Simulation summary

melt-quenched amorphous InGaZnO4 (quench rate 270 K/ps), Ga atom (bonded to 4 O; 3.21 Å from the defect) at an O vacancy holding one H (charge -1; as H on metal; the missing O was bonded to 2 In and 1 Ga; nearest metals Zn at 1.5 Å, In at 1.9 Å, Zn at 2.1 Å, Zn at 2.6 Å and Ga at 3.0 Å) by r2SCAN (remark: such values missed their lab check; a learned potential made the glass; metals trap two of the electrons, and in HSE06 such forms are almost never as stable as charge +1; includes a lasting rearrangement of the glass) -> ⁷¹Ga C_Q 20.4 MHz, EFG tensor asymmetry 0.73